Calculated properties

We ran DFT-PBEsol on the (010) surface of Sn2V (Fddd, orthorhombic) (9.5 Å slab) and found that its density of states within about 0.2 eV of the Fermi energy is 0.793 states/eV per atom.

We ran DFT-r2SCAN on the (100) surface of CrNNb (P4/nmm, tetragonal) (7.5 Å slab) (remark: doubtful: the cells may be in different spin or electronic states, so their differences needn't come from the stated change) and found that its density of states within about 0.2 eV of the Fermi energy is 0.482 states/eV per atom.

We ran DFT-PBE on the (11-20) surface of C2CrTi (R-3m, rhombohedral) (7.3 Å slab) (remark: doubtful) and found that its density of states within about 0.2 eV of the Fermi energy is 0.558 states/eV per atom.

When the (100) surface of B2CoNi (Pmn21, orthorhombic) (7.4 Å slab) is calculated with DFT (LDA), the density of states within about 0.2 eV of the Fermi energy is 0.621 states/eV per atom.